PET-MAD-S 1.6+D3(BJ) (machine-learned potential) run on trigonal Al₂Mg₂S₃Te₂ [P3̄m1] finished: average volume per atom = 23.8 Å³ per atom